Computed values

wurtzite gallium(III) nitride, point defect Os(Ga), charge +3, spin 1, about C3v symmetry, nucleus: Os with 4 N at 1.86 to 1.88 Å, part of the defect and with the most spin by HSE06 (remark: transition-metal guests' couplings missed their lab check; much of the isotropic part may be the PAW potential's error; the PAW potential made test molecules' isotropic parts too large; the orbital term is left out, and may be large; the isotropic part lacks core polarization; in a test radical the isotropic part was over 25% off the all-electron value) -> principal ¹⁸⁹Os hyperfine value (smallest in size) -219 MHz, principal ¹⁸⁹Os hyperfine value (middle in size) -236 MHz, principal ¹⁸⁹Os hyperfine value (largest in size) -236 MHz